Simulation summary

DFT-PBEsol predicts that the (10-11) facet of CaZn2P2 [#164] (12.3 Å film) has an E_surf of 1.04 J m⁻².
r2SCAN+SOC predicts that the neutral Zn vacancy (V_Zn) in BaZn2AlGe [#107] (25-atom cell, from the pure elements) has a ΔE_f of 1.05 eV.
rev-vdW-DF2 gives a sheet of TaWS4 [Pmmn] (3 layers) a density of electronic states g(E) within roughly 0.2 eV on either side of the Fermi level of 0.402 states/eV per atom.
r2SCAN+rVV10 predicts that Pb4Sn4S4TeSe3 [#8] (remark: doubtful: it includes the strain energy of another functional's geometry) has an energy of mixing ΔE_mix (reference states: PbSnSSe and PbSnSTe, both in space group R-3m) of 6.922 meV atom⁻¹.
PET-OMat-S (machine-learned potential) predicts that a neutral Sn-on-Ti antisite (Sn_Ti) in Ti6PdSn [#200] (32-atom cell, from the pure elements) has a ΔE_f of 0.13 eV.
HISS gives a Pt atom occupying a Ru lattice site (Pt_Ru) (next to 5 Ni, 3 Ru and 6 Si) in RuNiSi [#156] (25% Pt) a density of electronic states g(E) within roughly 0.4 eV on either side of the Fermi level of 0.315 states/eV per atom.
DFT-PBEsol gives YWN2 [Pnma] a calculated band gap of 0.00 eV.
DFT-PBEsol gives a Ge atom occupying an As lattice site (Ge_As) (site 3 of 4) in In3GaP2As2 [#160] (1 in 12) (remark: doubtful: it relaxed to a cell whose proportions differ from the given one's by over 8%) an energy of substitution of 1.14 eV.
SOGGA gives the (001) facet of HgPb2Br4 [#12] (14.4 Å film) a conduction band minimum below the vacuum level of 4.21 eV.
r2SCAN+SOC gives the (101) facet of AuCu8 [#139] (9.9 Å film) (remark: doubtful: it includes the strain energy of another functional's geometry) an E_surf of 1.68 J m⁻².
r2SCAN+rVV10 predicts that Sb substituting for Ni in NiTiO3 [R3c] (1 in 8) (remark: not the ground state) has a net magnetic moment of the simulation cell (spin only) of 13 μ_B and a highest spin magnetic moment among all atomic sites of 1.627 μ_B.
BEEF-vdW predicts that the neutral Ta vacancy (V_Ta) in Ta2Pd9Zn [#123] (24-atom cell) has a density of electronic states g(E) within roughly 0.4 eV on either side of the Fermi level of 0.640 states/eV per atom.
PET-OMat-S (machine-learned potential) predicts that LaGaSbBi [#20] has a lowest zone-center optical phonon frequency (negative if imaginary) of 32.04 cm⁻¹.
PET-MAD-S 1.6 (machine-learned potential) gives Y2PtTe [#166] (remark: without LO-TO splitting) a highest phonon wavenumber at q = 0 (without LO–TO splitting) of 187 cm⁻¹.
SOGGA gives the (010) facet of ScHf2Zr3N6 [#12] (9.6 Å film) a vacuum work function of 2.90 eV.
BEEF-vdW predicts that a neutral Co vacancy in Fe2CoPt9 [P4/mmm] (48-atom cell, from the pure elements) (remark: not the ground state; doubtful: it includes the strain energy of another functional's geometry) has a ΔE_f of 0.53 eV.
BEEF-vdW gives the (010) facet of Ca2NiCuSn4 [#38] (8.7 Å film) a vacuum work function of 3.88 eV.
r2SCAN+D3(BJ) predicts that a Bi atom occupying a Si lattice site (Bi_Si) in Hf3SiO8 [#215] (1 in 4) has a net magnetic moment of the simulation cell (spin only) of 1 μ_B and a highest spin magnetic moment among all atomic sites of 0.171 μ_B.
DFT-PBEsol predicts that a Rh atom occupying a Cu lattice site (Rh_Cu) (site 2 of 2) in enargite-type Cu3SbS4 (1 in 12) has a density of electronic states g(E) within roughly 0.4 eV on either side of the Fermi level of 0.409 states/eV per atom.
SevenNet-0 (machine-learned potential) gives a neutral Co vacancy (10-fold site) in Y2Co17 [R-3m] (38-atom cell, Co-rich) a ΔE_f of 1.22 eV.
WC predicts that Al4PAsSb2 [#38] has an E_f of -0.30 eV atom⁻¹.
DFT-PBEsol predicts that Pb4Hf3TiO12 [#6] has a compression modulus of 135 GPa.
HSE06+D3 predicts that a sheet of Hf2ZrTiS8 [Pm] (1 layer) has a mean nearest-neighbour distance of 2.488 angstrom, a vertical distance between the top and bottom atoms of 2.946 angstrom, a unit-cell edge length a of 3.581 angstrom and a length of lattice vector b of 12.39 angstrom.
PBEsol+DMFT gives Al substituting for Si (next to 6 Fe, 1 Ir and 6 Si) in Fe3IrSi4 [R3] (1 in 16) a maximum PM-phase persistent d-shell moment of 0.621 μ_B and a maximum equal-time d-shell moment of 1.715 μ_B.